compound, symmetry, system, functional, remark, result
ZnInGaO₄, R3m, "beryllium atom occupying a zinc lattice site, ordered host, 1×10²⁰ defects per cm³ in charge state 0", HSE06 (partly with r2SCAN force constants) + T-matrix and Boltzmann transport, "the same calculation in r2SCAN missed its lab check; the real, disordered material conducts heat much less well", average phonon-defect scattering rate at 0.5 THz 0.015 ns⁻¹; average phonon-defect scattering rate at 1 THz 0.19 ns⁻¹; average phonon-defect scattering rate at 1.5 THz 0.85 ns⁻¹; average phonon-defect scattering rate at 2 THz 2.1 ns⁻¹; average phonon-defect scattering rate at 3 THz 36 ns⁻¹; average phonon-defect scattering rate at 4 THz 48 ns⁻¹
"bare Si(100), with buckled dimers (p(2×2))", -, "C atom (bonded to 3 H and C) of intact adsorbed Pt(MeCp)Me3, coverage 0.85 per nm²", PBEsol ΔSCF on r2SCAN+rVV10 geometries, "its lab check passed, but had no case like this; partly dissociated, with a bond stretched by over 18%; at best metastable, as a reacted form is lower", BE(C 1s) relative to E_vac of the surface prior to adsorption (single-line experimental calibration) 290.10 eV
amorphous In-Ga-Zn oxide (In:Ga:Zn = 1:2:1), -, "O atom (bonded to 2 In and 1 Ga at 1.82 to 2.08 Å), defect-free, quenched sample 3", HSE06 on r2SCAN geometries, such values missed their lab check; a learned potential made the glass, C_Q(¹⁷O) 5.16 MHz
amorphous In-Ga oxide (In:Ga = 1:2), -, "O atom (bonded to 3 Ga; 2.60 Å from the defect) at an O vacancy (charge +2; the missing O was bonded to 1 In and 2 Ga; nearest metals Ga at 1.8 Å, Ga at 2.2 Å, In at 2.7 Å, Ga at 3.5 Å and Ga at 3.5 Å)", DFT-r2SCAN, "not checked against measurements; a learned potential made the glass; includes a lasting rearrangement of the glass; without the cell's charged background, about 0.2 eV higher per unit of positive charge; with the core hole its sign may differ", initial-state O 1s core-level shift (CLS) from the mean O binding energy in the defect-free film 0.51 eV; change in the atom's initial-state O 1s binding energy on introducing the defect 0.11 eV
Sr₄Bi₃, I4̄3d, r²SCAN geometry, DFT-HSE06, "without dispersion, so weakly bound layers or chains may lie too far apart", ρλ at constant λ 40.4 ×10⁻¹⁶ Ω m²
C, Fd3̄m, "nitrogen-vacancy (NV) center, charge -1, spin 1, about C3v symmetry, nucleus: C with 4 C at 1.49 to 1.55 Å, 1.49 Å from the atom with the most spin, mean of 3 alike", DFT-HSE06, -, ¹³C isotropic hyperfine parameter a_iso -10.2 MHz; ¹³C anisotropic hyperfine parameter b (A∥ = a + 2b) 0.64 MHz; N↑ − N↓ in the atom's Voronoi cell -0.007 electrons; PAW-sphere s spin population of the atom -0.003 electrons; site-projected net spin of p character (PAW sphere) -0.013 electrons
clean (110) face of GaP, -, "reaction Bi (adatom) + P (top layer) → Bi (top layer) + P (adatom) (an adatom's exchange into the top layer), 1.25 nm² surface cell", r2SCAN+rVV10, -, zero-point energy correction to the activation energy -0.02 eV; ΔZPE of reaction -0.02 eV
anatase polymorph of TiO₂, -, "(100) film at +0.5% biaxial strain, space group Imma, the ideal anatase cell's axes", DFT-PBEsol, not checked against measurements, cell parameter a 3.754 angstrom; lattice constant b 3.789 angstrom; lattice parameter c 9.600 angstrom; volume per formula unit 34.13 Å^3
gaseous Se(NCO)2, -, name: bis(isocyanato)selenium, ωB97X-D3(BJ), -, center-to-ligand Se-N separation 1.837 angstrom; angle subtended at Se by two N atoms 100 °
amorphous SiO2 with 4.1 Si-CH3 per nm², -, "recoil ejection of H from the surface, outermost H atom with 1 H-C bond to the surface, recoil along the outward surface normal, 1.45 nm² cell, 0 K", r2SCAN molecular dynamics, "not checked against measurements; a learned potential made the glass; from the kinematics of one elastic head-on hit from behind, so not a sputtering threshold", lowest helium ion kinetic energy that can impart the threshold recoil 7.71 eV; lowest neon ion kinetic energy that can impart the threshold recoil 27.3 eV; lowest argon ion kinetic energy that can impart the threshold recoil 51.6 eV; lowest krypton ion kinetic energy that can impart the threshold recoil 105 eV; lowest xenon ion kinetic energy that can impart the threshold recoil 164 eV; electron energy at which the maximum energy transfer T_max equals the threshold recoil energy 2.27 keV
TiSi₂, Fddd, indium atom occupying a titanium lattice site, DFT-r2SCAN, -, net Bader charge of indium 0.35 e; local magnetic moment on In 0.0 μB; V_rel 10.8 Å^3; shortest indium-silicon distance 2.73 angstrom; shortest indium-titanium distance 3.19 angstrom
amorphous indium zinc oxide with an atomic In:Zn ratio of 1:3, -, "Zn atom (bonded to 4 O at 1.92 to 2.07 Å), defect-free, melt-quenched sample 1", DFT-r2SCAN, such values missed their lab check; a learned potential made the glass, C_Q(⁶⁷Zn) -20.0 MHz; asymmetry parameter of the nuclear quadrupole interaction 0.23
gas-phase reaction Ru(C2H5)Cp(CO) + SiF(OH)(OSiH3)2 → RuH(OSiF(OSiH3)2)(C2H5)Cp(CO), -, second reactant: a molecular model of a silanol beside a fluoride; surface modeled: silica, r2SCAN-D4//ωB97X-D3(BJ), not checked against measurements, "Δ‡H at 298 K (singlet PES, referenced to separated reactants) 41.2 kJ mol⁻¹"
the gas-phase reaction AlCp → Al + Cp, -, -, a collision-limit estimate on CCSD(T)//PBE0-D3(BJ) with Lindemann falloff, not checked against measurements, decadic logarithm of the maximum rate coefficient in s⁻¹ at 300 °C in 100 Pa of N₂ -17.2
formation of 2 H* from surface-bound H₂ on the (110) facet of Mo with N(CH₃)₂ already adsorbed at an areal density of 2.7 nm⁻², -, surface cell area 1.12 nm², RPBE//rev-vdW-DF2, not checked against measurements; an adsorbed state may be short-lived, reaction energy at infinite separation of the adsorbed species -1.08 eV
gaseous InMe2(OPh)⁻, -, "doublet, anion of: dimethyl(phenoxo)indium", ωB97X-D3(BJ), -, center-to-ligand In-C separation 2.204 angstrom; In-O internuclear distance 2.164 angstrom; angle subtended at In by two C atoms 114 °; minimum C-In-O angle 98 °; widest angle at indium between In–C and In–O bonds 102 °